Computed values

SevenNet-l3i5 (machine-learned potential) gives hexagonal NaSb (P6₃/mmc, hexagonal) (started as NiAs type) an energy difference ΔE with respect to the P21/c phase of 511.2 meV atom⁻¹.
DFT (LDA) predicts that monoclinic AlB₃P₄ (C2/m, monoclinic) has a density of states within about 0.4 eV of the Fermi energy of 0.092 states/eV per atom.
SevenNet-0 (machine-learned potential) gives Na2AgI3 (P-3m1) (+0.8% biaxial strain in the (0001) plane) an average volume per atom of 33.0 Å3/atom.
DFT-PBEsol predicts that Sr2RuSnO6 (P4/mbm) has a net magnetic moment μ of 0.12 μB/atom.
DFT-PBEsol gives monoclinic Zn₃CoO₄ (Pm, monoclinic) a lattice parameter a of 5.213 Å, a lattice parameter b of 3.207 Å, a lattice constant c of 5.588 Å, a crystal density of 5.673 g/cm3, a mean distance to the closest neighbouring atom of 1.956 Å and a cell angle beta (conventional cell) of 90.00 degrees.
PBE+D3(BJ) predicts that InAlPSb (P3m1) has a shear modulus (VRH average) of 28.80 GPa, a VRH-averaged elastic modulus E of 74.17 GPa, a C11 of 100.6 GPa, a C12 of 41.46 GPa, a C13 of 29.19 GPa and a C33 of 123.2 GPa.
PBE0@PBE gives trigonal YLa₅O₉ (P3m1, trigonal) (-1.5% biaxial strain in the (11-20) plane) a calculated band gap E_g of 6.47 eV.
PBE+D3(BJ) predicts that monoclinic Li₂P₃ (C2/m, monoclinic) (at 1.5 GPa) has an average volume per atom of 17.3 Å3/atom.
DFT-PBEsol gives rhombohedral Co₃RuGeSi₃ (R3, rhombohedral) (-0.75% biaxial strain in the (0001) plane) a density of states within about 0.2 eV of the Fermi energy of 0.583 states/eV per atom, a spin polarisation of the electronic states near the Fermi level of -39.79 %, a maximum spin magnetic moment on a single atom of 0.273 μ_B, a strain energy E_s of 1.496 meV atom⁻¹ and a mean in-plane stress (negative in compression) of -2.886 GPa.
EAM (force field) gives cubic NiFe₃ (Pm3̄m, cubic) (on the lattice of Fe3Pt) a shear modulus (VRH average) of 36.15 GPa, a VRH-averaged elastic modulus E of 97.83 GPa, a C11 of 124.8 GPa, a C12 of 104.2 GPa, a C44 of 77.89 GPa and a Hill-averaged Poisson ratio of 0.353.
DFT (LDA) predicts that trigonal ordered Ge₀.₃₇₅Si₀.₆₂₅ (P3m1, trigonal) has a calculated band gap E_g of 0.22 eV.
vdW-DF-cx gives rhombohedral Sc₂GaLaO₆ (R3, rhombohedral) (-3.6% biaxial strain in the (10-10) plane) (remark: doubtful) an electron band mass of 3.04 m_0.